- Co (P63/mmc), under uniaxial tension along [2-1-13], all other stress components relaxed: GGA-PBEsol interatomic distance for the most elongated Co–Co neighbor pair under 0% tensile strain 2.439 Å, interatomic distance for the most elongated Co–Co neighbor pair under 1% tensile strain 2.460 Å, interatomic distance for the most elongated Co–Co neighbor pair under 2.5% tensile strain 2.493 Å, interatomic distance for the most elongated Co–Co neighbor pair under 5% tensile strain 2.550 Å, interatomic distance for the most elongated Co–Co neighbor pair under 7.5% tensile strain 2.614 Å